Ta3AsP2 (P-6m2) by PET-OMat-S (machine-learned potential) => ΔH_f -0.79 eV per atom
ZnIrFeHf (F-43m) by MS-B86bl => ΔH_f -0.37 eV per atom
Sr2KNSe (P4/mmm) by MS2 => ΔH_f -0.83 eV per atom
Na2ZnGeS3Te (Cm) by r2SCAN+SOC => ΔH_f -0.82 eV per atom